Computed values

| crystal | symmetry | system | method | result |
|---|---|---|---|---|
| Mg8Cu2AlZn | P422 | +1% uniaxial strain along [001], other dimensions held | PBEsol | density of states within about 0.4 eV of the Fermi level 0.366 states/eV per atom; energy relative to the unstrained cell 0.536 meV/atom; uniaxial stress, positive in tension 1.021 GPa |
| K2AgI2Br | Immm | on the lattice of K2NaI2Br | PBEsol | theoretical smallest direct gap 2.091 eV |